First-principles data

compound	case	method	remark	log10 of the surface reaction rate constant relative to the adsorbed state, k in s⁻¹, T = 250 °C
O-Ru(PhEt)(Et-chd·H)* on a-HfO2 (6.7 OH per nm²), formed by reaction of Ru(PhEt)(Et-chd) with O-H*	reaction Ru(PhEt)(Et-chd·H)* + H2 → Ru(Et-chd·H)(H2)* + PhEt (with further changes of bonds), 1.19 nm² surface unit cell, gas-phase pressure of 10 Pa	transition-state theory on rev-vdW-DF2//r2SCAN+rVV10	not checked against measurements; a lower path may exist; one patch of a glass that a learned potential made; the precursor's own reaction is doubtful; the saddle covers only part of the step; with estimated vibrations	-0.6
non-crystalline SiO2 with 4.1 surface OH groups per square nanometer	reaction O-[C3H9Si]* + AlHMe2 → O-AlHMe* + [C3H9Si]Me (AlHMe2 = hydridodimethylaluminium) at a full inhibitor layer of (dimethylamino)trimethylsilane (bound by SiMe3(NMe2) + H* → SiC3H9* + C2H7N; 2.8 per nm²), 1.45 nm² surface unit cell, gas-phase pressure of 10 Pa	transition-state theory on rev-vdW-DF2//r2SCAN+rVV10	not checked against measurements; one patch of a glass that a learned potential made; the slab has a lower form; with estimated vibrations	0.9
amorphous Al2O3 surface of 7.2 OH/nm² carrying the O-MoO2Br* product of the MoO2Br2 step O-H* + MoO2Br2 → O-MoO2Br* + HBr	reaction MoO2Br* + H2 → MoHOBr(OH)*, 1.11 nm² surface unit cell, gas-phase pressure of 10 Pa	transition-state theory on optB88-vdW//r2SCAN+rVV10	not checked against measurements; one patch of a glass that a learned potential made; the slab has a lower form; with estimated vibrations	-6.0
bare Mo(110)	reaction [C4H9S]* + Si(NCO)4 → NCO* + [C4H9S]Si(NCO)3 at a full inhibitor layer of butanethiol (bound by BuSH → C4H9S* + ½ H2; 5.9 per nm²), less one molecule per cell,, 1.54 nm² cell, gas at 10 Pa	transition-state theory on rev-vdW-DF2//r2SCAN+rVV10	not checked against measurements; from a constrained structure, not a true saddle; the top may be a constrained point on the way into the layer; with estimated vibrations	-5.9
β-Si3N4(0001) functionalized with Si-H (6.0 nm⁻²) and NH (6.0 nm⁻²)	reaction Si-H* + MoCl5 → Si-MoCl4* + HCl, 1.50 nm² surface unit cell, gas-phase pressure of 10 Pa	transition-state theory on HSE06-D3(BJ)//r2SCAN+rVV10	r2SCAN+rVV10 missed its lab check on sticking probabilities; an approximate top, which may be no true saddle; includes a rearrangement of the surface; the adsorbed molecule has a nearly broken bond	-5.0
clean (0001) facet of Ru	reaction HfCl4 → HfCl3* + Cl* at a full inhibitor layer of CF3C2H4SH (bound by CF3C2H4SH → C3H4SF3* + ½ H2; 5.7 per nm²), 1.57 nm² surface unit cell, gas-phase pressure of 10 Pa	transition-state theory on rev-vdW-DF2//r2SCAN+rVV10	not checked against measurements; an inhibitor lifts off the surface, over an unknown barrier; from a constrained structure, not a true saddle; includes a rearrangement of the surface; the inhibitors move aside, over an unknown barrier; the top may be a constrained point on the way into the layer; with estimated vibrations	-19.1
clean (110) facet of W	reaction [C4H12NSi]* + MoCp2H2 → H* + [C4H12NSi]MoH(C5H5)2* (MoCp2H2 = bis(cyclopentadienyl)dihydridomolybdenum) at a full inhibitor layer of bis(dimethylamino)dimethylsilane (bound by SiMe2(NMe2)2 → SiC4H12N* + C2H6N*; 1.3 per nm²), 1.48 nm² surface unit cell, gas-phase pressure of 10 Pa	transition-state theory on r2SCAN+rVV10	not checked against measurements; from a constrained structure, not a true saddle; with estimated vibrations	-9.9
wurtzite-type CoO(0001) surface with a bridging OH coverage of 5.7 nm⁻² (model of the native oxide of Co)	reaction O-[C6H11]* + Ru(EtCp)2 → O-Ru(EtCp)* + [C6H11]EtCp (Ru(EtCp)2 = bis(ethylcyclopentadienyl)ruthenium) at a full inhibitor layer of 3-hexyne (bound by hexyne + H* → C6H11*; 2.8 per nm²), 1.40 nm² surface unit cell, gas-phase pressure of 10 Pa	transition-state theory on rev-vdW-DF2//r2SCAN+rVV10	not checked against measurements; from a constrained structure, not a true saddle; this method nearly closes the oxide's gap; with estimated vibrations	-47.0